Calculated properties

| formula | space group | theory | remark | mixing energy relative to BeHg3Te4 and BeHg3S4 in the P-43m structure [meV/atom] |
|---|---|---|---|---|
| orthorhombic BeHg3Te2S2 | No. 35 | WC | doubtful: it includes the strain energy of another functional's geometry | 28.51 |